{"compound": "InVO4", "space_group": "I41/amd", "system": "conduction-band electrons", "method": "r²SCAN+SOC", "Seebeck coefficient α for a doping density of 1e+18/cm³ at room temperature [uV/K]": -675, "Seebeck coefficient α for a doping density of 1e+19/cm³ at room temperature [uV/K]": -477, "Seebeck coefficient α for a doping density of 1e+20/cm³ at room temperature [uV/K]": -280, "Seebeck coefficient α for a doping density of 1e+21/cm³ at room temperature [uV/K]": -102}
{"compound": "BaAl4O7", "space_group": "Pnma", "system": "conduction-band electrons", "method": "r²SCAN+SOC", "Seebeck coefficient α for a doping density of 1e+18/cm³ at room temperature [uV/K]": -383, "Seebeck coefficient α for a doping density of 1e+19/cm³ at room temperature [uV/K]": -194, "Seebeck coefficient α for a doping density of 1e+20/cm³ at room temperature [uV/K]": -60}
{"compound": "Li2CaHfF8", "space_group": "I-4", "system": "conduction-band electrons", "method": "HSE06+SOC", "remark": "The electrons are so heavy that they may hop rather than move in bands, which the calculation assumes", "Seebeck coefficient α for a doping density of 1e+18/cm³ at room temperature [uV/K]": -806, "Seebeck coefficient α for a doping density of 1e+19/cm³ at room temperature [uV/K]": -607, "Seebeck coefficient α for a doping density of 1e+20/cm³ at room temperature [uV/K]": -409, "Seebeck coefficient α for a doping density of 1e+21/cm³ at room temperature [uV/K]": -207}
{"compound": "gamma-MnP4", "system": "hole-type charge carriers", "method": "r²SCAN+SOC", "remark": "The undoped crystal's own electrons and holes change the coefficient by 10 μV/K or more up to 10¹⁸ per cm³ at 600 K and up to 10¹⁹ at 900 K, and the second set's often at heavier doping and lower temperature too. Those values hang on the gap, and on giving electrons and holes the same relaxation time. r2SCAN usually makes a gap too narrow. HSE06 gives these bands a gap of 1.70 eV", "Seebeck coefficient α for a doping density of 1e+18/cm³ at room temperature [uV/K]": 558, "Seebeck coefficient α for a doping density of 1e+19/cm³ at room temperature [uV/K]": 360, "Seebeck coefficient α for a doping density of 1e+20/cm³ at room temperature [uV/K]": 174, "Seebeck coefficient α for a doping density of 1e+21/cm³ at room temperature [uV/K]": 63}
{"compound": "CsH2PO2", "space_group": "Pnma", "system": "conduction-band electrons", "method": "HSE06+SOC", "Seebeck coefficient α for a doping density of 1e+18/cm³ at room temperature [uV/K]": -606, "Seebeck coefficient α for a doping density of 1e+19/cm³ at room temperature [uV/K]": -409, "Seebeck coefficient α for a doping density of 1e+20/cm³ at room temperature [uV/K]": -221, "Seebeck coefficient α for a doping density of 1e+21/cm³ at room temperature [uV/K]": -72}
{"compound": "Ba2PCl", "space_group": "R-3m", "system": "conduction-band electrons", "method": "r²SCAN+SOC", "Seebeck coefficient α for a doping density of 1e+18/cm³ at room temperature [uV/K]": -510, "Seebeck coefficient α for a doping density of 1e+19/cm³ at room temperature [uV/K]": -314, "Seebeck coefficient α for a doping density of 1e+20/cm³ at room temperature [uV/K]": -136, "Seebeck coefficient α for a doping density of 1e+21/cm³ at room temperature [uV/K]": -35}
{"compound": "Sr2CaAsN", "space_group": "Imma", "system": "conduction-band electrons", "method": "HSE06+SOC", "Seebeck coefficient α for a doping density of 1e+18/cm³ at room temperature [uV/K]": -312, "Seebeck coefficient α for a doping density of 1e+19/cm³ at room temperature [uV/K]": -136, "Seebeck coefficient α for a doping density of 1e+20/cm³ at room temperature [uV/K]": -40}
{"compound": "ScNbPt2Sn2", "space_group": "Pmn21", "system": "hole-type charge carriers", "method": "r²SCAN+SOC", "remark": "The undoped crystal's own electrons and holes change the coefficient by 10 μV/K or more up to 10¹⁸ per cm³ at 600 K and up to 10¹⁹ at 900 K, and the second set's often at heavier doping and lower temperature too. Those values, of which some even have their sign reversed, hang on the gap, and on giving electrons and holes the same relaxation time. HSE06 gives these bands a gap of 0.88 eV", "Seebeck coefficient α for a doping density of 1e+18/cm³ at room temperature [uV/K]": 548, "Seebeck coefficient α for a doping density of 1e+19/cm³ at room temperature [uV/K]": 350, "Seebeck coefficient α for a doping density of 1e+20/cm³ at room temperature [uV/K]": 158, "Seebeck coefficient α for a doping density of 1e+21/cm³ at room temperature [uV/K]": 30}
{"compound": "PdS2", "space_group": "C2/m", "system": "hole-type charge carriers", "method": "r²SCAN+SOC", "remark": "The undoped crystal's own electrons and holes change the coefficient by 10 μV/K or more up to 10¹⁹ per cm³ at 300 K, up to 10²⁰ at 600 K and up to 10²⁰ at 900 K, and the second set's often at heavier doping and lower temperature too. Those values, of which some even have their sign reversed, hang on the gap, and on giving electrons and holes the same relaxation time. r2SCAN usually makes a gap too narrow. HSE06 gives these bands a gap of 0.84 eV", "Seebeck coefficient α for a doping density of 1e+18/cm³ at room temperature [uV/K]": 40, "Seebeck coefficient α for a doping density of 1e+19/cm³ at room temperature [uV/K]": 331, "Seebeck coefficient α for a doping density of 1e+20/cm³ at room temperature [uV/K]": 177, "Seebeck coefficient α for a doping density of 1e+21/cm³ at room temperature [uV/K]": 45}
{"compound": "kieserite-type MgSeO4·H2O", "system": "conduction-band electrons", "method": "r²SCAN+SOC", "Seebeck coefficient α for a doping density of 1e+18/cm³ at room temperature [uV/K]": -416, "Seebeck coefficient α for a doping density of 1e+19/cm³ at room temperature [uV/K]": -224, "Seebeck coefficient α for a doping density of 1e+20/cm³ at room temperature [uV/K]": -75}
{"compound": "YBi(BO3)2", "space_group": "R-3", "system": "hole-type charge carriers", "method": "r²SCAN+SOC", "Seebeck coefficient α for a doping density of 1e+18/cm³ at room temperature [uV/K]": 741, "Seebeck coefficient α for a doping density of 1e+19/cm³ at room temperature [uV/K]": 543, "Seebeck coefficient α for a doping density of 1e+20/cm³ at room temperature [uV/K]": 346, "Seebeck coefficient α for a doping density of 1e+21/cm³ at room temperature [uV/K]": 157}
{"compound": "CdZnGe2As4", "space_group": "I-4", "system": "hole-type charge carriers", "method": "HSE06+SOC", "Seebeck coefficient α for a doping density of 1e+18/cm³ at room temperature [uV/K]": 413, "Seebeck coefficient α for a doping density of 1e+19/cm³ at room temperature [uV/K]": 233, "Seebeck coefficient α for a doping density of 1e+20/cm³ at room temperature [uV/K]": 99, "Seebeck coefficient α for a doping density of 1e+21/cm³ at room temperature [uV/K]": 41}
{"compound": "ZrGeTeSe3", "space_group": "Cmc21", "system": "conduction-band electrons", "method": "HSE06+SOC", "Seebeck coefficient α for a doping density of 1e+18/cm³ at room temperature [uV/K]": -479, "Seebeck coefficient α for a doping density of 1e+19/cm³ at room temperature [uV/K]": -284, "Seebeck coefficient α for a doping density of 1e+20/cm³ at room temperature [uV/K]": -123, "Seebeck coefficient α for a doping density of 1e+21/cm³ at room temperature [uV/K]": -30}
{"compound": "BaAg2GeSe2S2", "space_group": "C2", "system": "hole-type charge carriers", "method": "r²SCAN+SOC", "remark": "The undoped crystal's own electrons and holes change the coefficient by 10 μV/K or more up to 10¹⁸ per cm³ at 900 K, and the second set's often at heavier doping and lower temperature too. Those values hang on the gap, and on giving electrons and holes the same relaxation time. r2SCAN usually makes a gap too narrow. HSE06 gives these bands a gap of 1.29 eV", "Seebeck coefficient α for a doping density of 1e+18/cm³ at room temperature [uV/K]": 389, "Seebeck coefficient α for a doping density of 1e+19/cm³ at room temperature [uV/K]": 200, "Seebeck coefficient α for a doping density of 1e+20/cm³ at room temperature [uV/K]": 63}
{"compound": "CdO", "space_group": "P63mc", "system": "conduction-band electrons", "method": "HSE06+SOC", "Seebeck coefficient α for a doping density of 1e+18/cm³ at room temperature [uV/K]": -260, "Seebeck coefficient α for a doping density of 1e+19/cm³ at room temperature [uV/K]": -100, "Seebeck coefficient α for a doping density of 1e+20/cm³ at room temperature [uV/K]": -27}
{"compound": "NaCl-type SrS", "system": "conduction-band electrons", "method": "HSE06+SOC", "Seebeck coefficient α for a doping density of 1e+18/cm³ at room temperature [uV/K]": -494, "Seebeck coefficient α for a doping density of 1e+19/cm³ at room temperature [uV/K]": -298, "Seebeck coefficient α for a doping density of 1e+20/cm³ at room temperature [uV/K]": -123, "Seebeck coefficient α for a doping density of 1e+21/cm³ at room temperature [uV/K]": -31}